First-principles data

Calculations on a free-standing (111) film of 5 cation layers cut from rhombohedral (R3) HfO2 (indexed on a 5.1 × 5.1 × 5.1 Å cell, at -1.5% biaxial strain, bare, faces named by its polarization as cut) with r²SCAN+rVV10 (remark: not checked against measurements; the film left that phase as it relaxed, and what it became depends on the search) yield a slab excess energy over the equally strained bulk, divided by the combined area of both faces of 1.159 J m⁻², an energy relative to the unstrained bulk monoclinic (P21/c) phase of 517.0 meV per cation and a vacuum level offset ΔE_vac (positive polar face minus negative polar face) of 0.00 eV.

Calculations on the reaction C2H5O* + H2 → EtOH + H* at a full inhibitor layer of ethanol (bound by EtOH → C2H5O* + ½ H2; 6.7 per nm²) on bare tungsten(110) (1.48 nm² supercell) with RPBE//r²SCAN+rVV10 (remark: r2SCAN+rVV10 missed its lab check on layers' densities and losses; a barrierless path may exist; the saddle may be that of another motion) yield a ΔE_TS (vs. separated reactants) of 0.63 eV and a maximum activation energy from any minimum along the reaction path of 1.48 eV.

Calculations on HfO2 (polar orthorhombic Pca2₁) doped with Ca on 3.12% of the cation sublattice and charge-balanced by vacancies on 1.56% of O sites (cell and ions relaxed to zero stress, single Hf31CaO63 SQS cell) with r2SCAN (remark: not checked against measurements) yield a K_VRH of 215 GPa and a Hill-averaged shear modulus of 110 GPa.

With rev-vdW-DF2, we obtain for C adatom on the Si-terminated (110) surface of Mo5Si3 (remark: this method missed its lab check) an energy of formation from CH4(g) and H2(g) of 2.12 eV.

With HISS, we obtain for one H substituting for O in amorphous In-Sn-Zn oxide (In:Sn:Zn = 3:1:2) (remark: a learned potential made the glass; not checked against measurements; in r2SCAN it would probably ionise first at some sites) a σ(E_m,min) over sites, metal-bound H → OH, q = +1 of 0.62 eV and a σ of the lowest single-hop E_m over sites (H transfer from metal to metal, charge +1) of 0.80 eV.

Calculations on BuOH adsorbed on bare monoclinic WO3(001) (molecular adsorption, coverage 0.92 nm⁻²) with ωB97M-V//r²SCAN+rVV10 yield an adsorption energy (negative if bound) of -1.53 eV.

Calculations on the bond-breaking attack of HF with HOAc on the Si–Si bond of the Si model cluster SiH2(SiH3)-SiH3 in water (3 additional explicit water molecules, 1 M preassociated etchant, associative pathway) with ωB97M-V/SMD//B3LYP-D4 (remark: this method missed its lab check) yield a gas-phase ΔE_el part of the activation Gibbs energy at 25 °C of 101.1 kJ mol⁻¹, a continuum solvation contribution to the Gibbs energy of activation at 25 °C of -42.5 kJ mol⁻¹, a ZPE contribution to ΔG‡ at 25 °C of -6.2 kJ mol⁻¹, a thermal contribution to the activation enthalpy (excluding zero-point energy) at 25 °C of 3.7 kJ mol⁻¹ and a −TΔS contribution to ΔG‡ at 25 °C of 46.1 kJ mol⁻¹.

With HSE06 on r²SCAN+rVV10 geometries, we obtain for wurtzite Al0.83Sc0.17N with Lu on 16.7% of the cation sites (stress-free, one quasi-random Al32Sc8Lu8N48 cell, uniform polarization reversal through the layered hexagonal structure) a calculated bandgap (at the transition state) of 2.80 eV.

Calculations on Er-doped monoclinic ZrO2 (P21/c) with Er on 18.8% of cation sites and charge-compensating vacancies on 4.69% of O sites (cell and ions relaxed to zero stress, single Zr26Er6O61 SQS cell) with HSE06 on r²SCAN+rVV10 geometries (remark: not checked against measurements; the polar phase is strongly distorted; a more distorted form of the stress-free polar phase is lower) yield an energy difference from the polar Pca2_1 phase, E − E(Pca2_1) of -37.6 meV per formula unit.

With HSE06, we obtain for the Ti_i defect in β-Si3N4 [P63/m] (lowest-energy configuration for each charge state) (remark: not checked against measurements) a (+2/+1) CTL above the VBM of 2.78 eV, a linear pressure coefficient of ε(+2/+1) − E_VBM of 0 meV/GPa and a pressure coefficient of E_C − ε(+2/+1) of 14 meV/GPa.

With r2SCAN, we obtain for the N dopant at the O site of amorphous In-Ga-O with cation ratio In:Ga = 1:1 (for E_F at the conduction band minimum and ½N2 and ½O2 reservoirs, at the oxygen site formerly bound to gallium at 1.84 and 1.85 Å and indium at 2.18 Å) (remark: a learned potential made the glass; not checked against measurements, and a related check on crystals missed; a single hole may be bound too weakly; one site in one model) a formation energy in charge state 0 of 4.61 eV.

With r²SCAN+rVV10, we obtain for a top Zr atom (originally bonded to 6 F) carrying 2 H (the surface has 2 F fewer) on beta-ZrF4 (100) (1.54 nm² surface cell) a Bader charge of the Zr atom of 2.63 e, a net Bader charge of all ligands of -1.05 e, a Δz(Zr), outward positive of 0.00 Å, a shortest Zr–surface bond length of 2.12 Å and a number of bonds anchoring the zirconium atom to the surface that remain of 4.

Calculations on OH⁻-induced Si–Si cleavage of Si(OH)3-SiH3 in water (cluster model for Si) (no further explicit waters, etchant at 1 mol/L, associative path) with r²SCAN-D4/SMD//B3LYP-D4 (remark: this method missed its lab check; in ωB97M-V/SMD it lies below a neighboring minimum, so is no barrier from that side; with so few waters the separated reactants lie too high, so the etchant seems too reactive) yield a free energy of the second transition state (Si–Si bond breaking) with respect to the isolated reactants at 25 °C of -43.9 kJ mol⁻¹.

Calculations on a surface O atom (bonded to 5 La; 2.0 Å below the adsorbate-free surface's top heavy atom) beside the adsorbed product of the step HfCl4 → HfCl3* + Cl* on adsorbate-free hexagonal La2O3(0001) (coverage 0.83 × 10¹⁴ cm⁻²) with HSE06 ΔSCF on r²SCAN+rVV10 geometries (remark: its lab check passed, but had no case like this; the substrate's O line converged slowly; the product may have lower forms; a little less sure, as it converged slowly) yield a ΔE_B(O 1s) relative to the substrate line of -0.18 eV.

With HISS, we obtain for oxygen vacancy near the a-SiO2/a-InGaZnO4 interface (model 2) (1.8 Å into the amorphous SiO2 from interface 2, total charge +2, reaction: H in the O vacancy + H on a nearby anion → the vacancy + H2) (remark: one path at one site in one model; not checked against measurements) an E_a (forward) of 1.76 eV, an E_a,rev of 1.11 eV and an energy of the final state relative to the initial state of 0.65 eV.

Calculations on an O atom (bonded to Mo, and to 3 Co of the surface) of intact adsorbed MoO2Cl2 on clean (0001) surface of cobalt (coverage 1.19 × 10¹⁴ cm⁻²) with r²SCAN+rVV10 (remark: partly dissociated, with a bond stretched by over 18%; at best metastable, as a reacted form is lower) yield a d_O-Mo of 1.91 Å, a minimum O–Co bond distance to the substrate of 1.97 Å, a maximum O–Co bond distance to the substrate of 2.10 Å and a vertical distance above the highest heavy atom of the adsorbate-free surface of 1.5 Å.